Simulation summary

1. Ag1 Cu1 Ni4 Sn2 (space group P4/mmm, No. 123): WC DOS within ~0.2 eV of EF 0.599 states/eV per atom
2. Mn2 Pd1 Zn1 (space group P4/mmm, No. 123), -1.2% biaxial strain in the (001) plane: PBE (remark: not the ground state) DOS within ~0.2 eV of EF 0.615 states/eV per atom, mean Fermi speed 4.198 10⁵ m/s, spin polarization around the Fermi energy -41.11 %, highest spin moment of any atom 3.635 μ_B, E(ε) − E(0) 0.766 meV/atom, mean in-plane stress (negative in compression) -0.648 GPa
3. Hf1 O6 Pb2 Ta1 (space group P4/mmm, No. 123), -0.5% biaxial strain in the (001) plane: PBE DOS within ~0.2 eV of EF 0.325 states/eV per atom
4. Heusler Ni2MgSn: PW91 DOS within ~0.2 eV of EF 0.486 states/eV per atom, mean Fermi speed 6.653 10⁵ m/s
5. Ga2PAs (space group R-3m): LDA DOS within ~0.2 eV of EF 0.460 states/eV per atom, mean Fermi speed 8.381 10⁵ m/s
6. Ba2 Mn1 Sb4 V1 (space group I-4m2, No. 119), -1.5% biaxial strain in the (001) plane: PBEsol (remark: not the ground state; doubtful) DOS within ~0.2 eV of EF 0.515 states/eV per atom, spin polarization around the Fermi energy -35.00 %, highest spin moment of any atom 3.504 μ_B, E(ε) − E(0) -43.52 meV/atom, mean in-plane stress (negative in compression) -0.358 GPa
7. Hf2Ni (space group I4/mcm): r²SCAN DOS within ~0.2 eV of EF 0.783 states/eV per atom, temperature of fusion (T_fus) 1419 K
8. Se1 Te1 V1 (space group P3m1, No. 156), on the lattice of NiTeSe: PBE+D3(BJ) DOS within ~0.2 eV of EF 0.850 states/eV per atom, mean Fermi speed 2.361 10⁵ m/s, spin polarization around the Fermi energy 70.83 %, highest spin moment of any atom 1.248 μ_B
9. IrCuAl4 (space group I422): PBE DOS within ~0.2 eV of EF 0.385 states/eV per atom, isotropically averaged Drude plasma energy 5.685 eV, Drude plasma frequency for light polarized in the basal plane 6.059 eV, bare c-axis plasma frequency ωp,c 4.851 eV, orientationally averaged ρλ figure of merit 11.28 10⁻¹⁶ Ω m², ρλ figure of merit for basal-plane transport 9.900 10⁻¹⁶ Ω m²
10. Ta1 W6 (space group I4/mmm, No. 139): rVV10 (remark: doubtful) DOS within ~0.2 eV of EF 0.353 states/eV per atom
11. Ni1 Pd1 Te4 (space group P2/m, No. 10), -1.5% biaxial strain in the (001) plane: vdW-DF-C09 DOS within ~0.2 eV of EF 0.492 states/eV per atom, E(ε) − E(0) 3.162 meV/atom, mean in-plane stress (negative in compression) -1.623 GPa
12. K (space group Im-3m), at 2 GPa: PBE DOS within ~0.2 eV of EF 0.681 states/eV per atom, mean Fermi speed 8.220 10⁵ m/s, isotropically averaged Drude plasma energy 4.618 eV, orientationally averaged ρλ figure of merit 18.37 10⁻¹⁶ Ω m² [experimental value: K (Im-3m) at ambient pressure: plasma energy = 3.84 eV (300 K, extrapolated from infrared, Drude fit from infrared)]